Calculated properties

Formula; Space group; System; Functional; Remark; Result; experiment
HfCd2; Fd-3m; -; vdW-DF-cx; -; density of states within about 0.2 eV of the Fermi energy 1.249 states/eV per atom; -
Hf3Nb2C5; R-3m; -; MACE-MPA-0 (machine-learned potential); -; lowest ω_opt(Γ) (< 0 if imaginary) 89.11 cm⁻¹; -
YAlAs2; P4/mmm; -; r2SCAN+rVV10; -; Fermi velocity averaged over the Fermi surface 6.101 10⁵ m/s; -
thortveitite (Sc2Si2O7); C2/m; -1% biaxial strain in the (001) plane; PBE; -; "distance from scandium to the furthest atom in its first coordination sphere 2.193 angstrom; strain perpendicular to the (001) plane 0.990 %"; -
YGaN2; P3m1; -; PBEsol; -; calculated direct band gap 1.126 eV; -
barium hafnium sulfide; I4/mcm; -; r2SCAN; doubtful: it includes the strain energy of another functional's geometry; energy per atom referenced to the P4mm structure -21.82 meV/atom; -
Ga2LuAlO6; R3; -1% uniaxial strain along [0001]; SevenNet-l3i5 (machine-learned potential); -; atomic volume 10 Å3/atom; -
hcp silver; -; biaxially strained by +1.2% in the (10-10) plane; optB88-vdW; -; "density of states within about 0.2 eV of the Fermi energy 0.280 states/eV per atom; Fermi velocity averaged over the Fermi surface 13.78 10⁵ m/s; direction-averaged in-plane stress σip (positive for tension) 1.688 GPa"; -
NiCuAl2; P4/mmm; biaxially strained by +1.2% in the (001) plane; PW91; -; lowest ω_opt(Γ) (< 0 if imaginary) 137.9 cm⁻¹; -
HfSnSeS3; -; sheet, +2% uniaxial strain along a shortest lattice vector, other dimensions held; PBEsol; -; "avg. NN distance rNN 2.573 angstrom; vertical distance between the top and bottom atoms 3.255 angstrom; minimum distance from Se to its nearest neighbors 2.670 angstrom; distance from selenium to the furthest atom in its first coordination sphere 2.712 angstrom"; -
In3Al2BN6; P31m; +0.5% uniaxial strain along [0001]; PBE0@PBE; -; calculated direct band gap 2.433 eV; -
Cd3HgS2Se2; Pm; -; Stillinger-Weber (force field); -; lowest ω_opt(Γ) (< 0 if imaginary) 67.77 cm⁻¹; -
RbB3C5; Amm2; -; SevenNet-l3i5 (machine-learned potential); without LO-TO splitting; highest optical phonon frequency at Γ 1351 cm⁻¹; -
ordered Si0.5Ge0.5; P6_3/mmc; uniaxial strain ε = -2.4% along [11-20]; PBE0@PBE; -; calculated band-gap energy 1.3 eV; Si0.5Ge0.5 (alloy, amorphous): optical gap 1.43 eV (film, hydrogenated a-Si,Ge:H, about 50 at.% Ge, magnetron sputtered, Tauc plot)
MnFe2Ni9; P4/mmm; -; PBE; -; E_form -0.1 eV per atom; -
Cr2PbGeI2; -; atomically thin sheet; PBEsol; -; calculated band-gap energy 0.0 eV; -